Computed values

Crystal; Space group; Functional; Result
Sn4In4Ba3; Immm; r²SCAN; "shortest Sn–Sn distance 2.93 Å; minimum In–Sn interatomic distance 3.02 Å; minimum Ba–Sn interatomic distance 3.59 Å; minimum Ba–In interatomic distance 3.70 Å"
Ni5Fe; C2/m; r²SCAN; "shortest Ni–Ni distance 2.45 Å; minimum Fe–Ni interatomic distance 2.47 Å"
Cu3Pt4Mg; Pmma; r²SCAN; "minimum Pt–Cu interatomic distance 2.60 Å; minimum Mg–Pt interatomic distance 2.66 Å"
RhSc2Y; Cmcm; r²SCAN; "minimum Sc–Rh interatomic distance 2.69 Å; minimum Y–Rh interatomic distance 2.94 Å"
RuMn2Ra3O9; R3m; r²SCAN+U; "minimum Mn–O interatomic distance 1.90 Å; minimum Ru–O interatomic distance 1.99 Å; minimum Ra–O interatomic distance 2.92 Å"
Mg2HfZrRh4; P4/mmm; r²SCAN; "minimum Hf–Rh interatomic distance 2.74 Å; minimum Mg–Rh interatomic distance 2.74 Å; minimum Zr–Rh interatomic distance 2.76 Å"
RhTl2K3O6; C2/m; r²SCAN; "minimum Rh–O interatomic distance 2.06 Å; minimum Tl–O interatomic distance 2.34 Å; minimum K–O interatomic distance 2.64 Å"
BiPd4As3; Imm2; r²SCAN; "minimum Pd–As interatomic distance 2.45 Å; minimum Pd–Bi interatomic distance 2.96 Å"
Be2B24C; C222; r²SCAN; "minimum B–C interatomic distance 1.63 Å; shortest B–B distance 1.67 Å; minimum Be–B interatomic distance 1.91 Å; minimum Be–C interatomic distance 1.92 Å"
Ba3Pd4Au4; I-43m; r²SCAN; "minimum Pd–Au interatomic distance 2.61 Å; minimum Ba–Au interatomic distance 3.38 Å"
Pd5Te7; C2/m; r²SCAN; minimum Pd–Te interatomic distance 2.65 Å
SrGeN2; Pbca; r²SCAN; "minimum Ge–N interatomic distance 1.86 Å; minimum Sr–N interatomic distance 2.55 Å"